- Fr2ScTe3 (space group Cmcm, #63): r2SCAN+rVV10 wavelength at the reflectance minimum 570 nm, R_min at the reflectivity dip 16 %
- TiCoPtGa (space group F-43m): DFT (r2SCAN) wavelength at the reflectance minimum 460 nm, R_min at the reflectivity dip 48 %
- La8Ir3Au3N (space group R-3m, #166): DFT (r2SCAN) wavelength at the reflectance minimum 510 nm, R_min at the reflectivity dip 30 %
- Tm2Ni2In (space group Cmmm): DFT (r2SCAN) wavelength at the reflectance minimum 390 nm, R_min at the reflectivity dip 45 %